monoclinic TaW₂S₆ in No. 8, uniaxially strained by +1.6% along [010] by DFT-LDA -> electronic density of states near the Fermi level (within about 0.2 eV) 0.302 states/eV per atom
L12 TiPd₃, -3.6% uniaxial deformation along [111], cell otherwise fixed by r²SCAN -> electronic density of states near the Fermi level (within about 0.2 eV) 0.461 states/eV per atom, mean Fermi velocity ⟨v_F⟩ 2.421 10⁵ m/s, strain energy 24.15 meV atom⁻¹, uniaxial stress (+ tensile, − compressive) -14.98 GPa